First-principles data

At the the study of doping limits (r2SCAN, against HSE06's band edges) level, Y2HfO5 in Pnma shows an n-type doping limit below the conduction band minimum of 0.69 eV and a p-type Fermi-level pinning energy above the valence-band maximum of 1.94 eV.

At the the study of doping limits (r2SCAN, against HSE06's band edges) level, MgAl2GeN4 in No. 121 shows an n-type doping limit below the conduction band minimum of 1.66 eV, a p-type Fermi-level pinning energy above the valence-band maximum of 2.07 eV and a higher of the two doping limits, each measured into the gap from its band edge of 2.07 eV.

According to the study of doping limits (r2SCAN+rVV10, against HSE06's band edges), SrAg2Se2 in No. 164 has an n-type doping limit below the conduction band minimum of 0.25 eV, a p-type Fermi-level pinning energy above the valence-band maximum of 0.12 eV and a min(n-type doping limit below CBM, p-type doping limit above VBM) of 0.12 eV.

At the the study of doping limits (r2SCAN+rVV10, against HSE06's band edges) level, Bi2MgSnO6 in No. 146 shows an n-type doping limit below the conduction band minimum of 1.84 eV and a p-type Fermi-level pinning energy above the valence-band maximum of 1.29 eV.

According to the study of doping limits (r2SCAN, against HSE06's band edges), M'-LuTaO4 in No. 13 has an n-type doping limit below the conduction band minimum of 0.48 eV and a p-type Fermi-level pinning energy above the valence-band maximum of 1.28 eV.

According to the study of doping limits (r2SCAN, against HSE06's band edges), YGa3S6 in R-3 has an n-type doping limit below the conduction band minimum of 0.27 eV.

At the the study of doping limits (r2SCAN, against HSE06's band edges) level, Cu2ZnO4 in No. 141 shows an n-type doping limit below the conduction band minimum of -0.31 eV and a p-type Fermi-level pinning energy above the valence-band maximum of 0.38 eV.

At the the study of doping limits (r2SCAN, against HSE06's band edges) level, Na3BiZn2O6 in No. 12 shows an n-type doping limit below the conduction band minimum of 0.52 eV.

At the the study of doping limits (r2SCAN, against HSE06's band edges) level, wurtzite-kesterite Cu2ZnSiS4 shows an n-type doping limit below the conduction band minimum of 1.67 eV, a p-type Fermi-level pinning energy above the valence-band maximum of 0.32 eV and a higher of the two doping limits, each measured into the gap from its band edge of 1.67 eV.

According to the study of doping limits (r2SCAN, against HSE06's band edges), ZnGa2O4 spinel has an n-type doping limit below the conduction band minimum of -0.42 eV and a p-type Fermi-level pinning energy above the valence-band maximum of 2.05 eV.

According to the study of doping limits (r2SCAN, against HSE06's band edges), Cd2Si2AsP3 in No. 5 has an n-type doping limit below the conduction band minimum of 0.01 eV, a p-type Fermi-level pinning energy above the valence-band maximum of -0.04 eV and a higher of the two doping limits, each measured into the gap from its band edge of 0.01 eV.

According to the study of doping limits (r2SCAN, against HSE06's band edges), In3AlO6 in R-3 has an n-type doping limit below the conduction band minimum of -1.39 eV, a p-type Fermi-level pinning energy above the valence-band maximum of 0.95 eV and a min(n-type doping limit below CBM, p-type doping limit above VBM) of -1.39 eV.

According to the study of doping limits (r2SCAN, against HSE06's band edges), CuAlSeS in No. 24 has an n-type doping limit below the conduction band minimum of 1.225 eV and a p-type Fermi-level pinning energy above the valence-band maximum of -0.14 eV.

According to the study of doping limits (r2SCAN+rVV10, against HSE06's band edges), olivine Er2ZnS4 has an n-type doping limit below the conduction band minimum of 0.38 eV and a p-type Fermi-level pinning energy above the valence-band maximum of 0.42 eV.

According to the study of doping limits (r2SCAN, against HSE06's band edges), MgSbO3 in R3 has an n-type doping limit below the conduction band minimum of 3.42 eV and a p-type Fermi-level pinning energy above the valence-band maximum of 2.87 eV.

At the the study of doping limits (r2SCAN+rVV10, against HSE06's band edges) level, NaScTiO4 in Pmc21 shows an n-type doping limit below the conduction band minimum of 0.43 eV, a p-type Fermi-level pinning energy above the valence-band maximum of 2.25 eV and a min(n-type doping limit below CBM, p-type doping limit above VBM) of 0.43 eV.